First-principles data

a-InZnO (In:Zn = 1:5), Zn atom (bonded to 4 O; 3.13 Å from the defect) at interstitial H (charge -1; as H on metal; nearest metals Zn at 1.7 Å, Zn at 1.9 Å, Zn at 2.3 Å, Zn at 2.6 Å and Zn at 3.1 Å) / HSE06 on r2SCAN geometries (remark: such values missed their lab check; a learned potential made the glass; usually not the lowest form at this charge) / C_Q (e²qQ/h) of ⁶⁷Zn 27.8 MHz